| crystal | method | energy change in the hop [eV] | migration barrier [eV] |
|---|---|---|---|
| C hopping along Si⁰-Si¹⁺-O at a Si(110)/SiO2 interface, model A (entry 55: Si-Si 2.30 Å, Si-O-Si 148°) at -6.0% strain | PET-MAD (a learned potential) | 3.05 | 3.43 |